Simulation summary

Compound & Space group & System & Theory & Remark & Theoretical energy gap [eV] \\
\hline
Ga0.75V0.25N & P63mc & random alloy & DFT-HSE06 & - & 2.24 \\
Bi2NiMnO6 & C2/c & - & r2SCAN+U & - & 1.35 \\
Al3.778In0.222C3 & R-3m & random alloy & DFT-HSE06 & - & 2.10 \\
WS$_{0.5}$Se$_{1.5}$ & P6$_{3}$/mmc & random substitutional alloy & DFT-HSE06 & - & 1.52 \\
CaV$_{0.625}$Zr$_{0.375}$O$_{3}$ & Pnma & random substitutional alloy & DFT-HSE06 & - & 2.47 \\
In$_{0.631}$Ga$_{0.369}$P & F$\bar{4}$3m & random substitutional alloy & DFT-HSE06 & - & 1.80 \\
Ni$_{0.2}$Mg$_{0.8}$Au$_{2}$F$_{8}$ & P2$_{1}$/c & random substitutional alloy & DFT-HSE06 & - & 4.04 \\
Ba$_{0.486}$Ca$_{0.514}$F$_{2}$ & Fm$\bar{3}$m & random substitutional alloy & DFT-HSE06 & - & 8.60 \\
HfO$_{8}$Ti$_{3}$ & P$\bar{1}$ & - & DFT-r2SCAN & - & 2.87 \\
Gd0.25Bi0.75VO4 & I41/amd & random alloy & DFT-HSE06 & - & 4.00 \\
Y1.25Sc0.75O3 & Ia-3 & random alloy & DFT-HSE06 & - & 5.78 \\
As$_{2}$O$_{8}$SrTi & C2/m & - & DFT-r2SCAN & - & 2.84 \\
GaSe0.625S0.375 & P63/mmc & random alloy & DFT-HSE06 & - & 2.10 \\
C$_{21}$H$_{14}$NOP & P2$_{1}$ & - & r2SCAN+rVV10 & - & 2.43 \\
F$_{2}$NiTe & P2/c & - & r2SCAN+rVV10 & - & 0.00 \\
Ba2Y0.75Tm0.25RuO6 & Fm-3m & random alloy & DFT-HSE06 & 4f levels left out & 2.19 \\